First-principles data

Q: What does DFT-r2SCAN give for B trapped at a vacancy of Nb in NbSi2 (P6222) (B next to 4 Si)?
A: The shortest B-Si distance is 1.99 Å, the distance of B from the nearest ideal Si site (an occupied one) is 1.67 Å and the distance of B from the nearest vacated Nb site is 2.7 Å.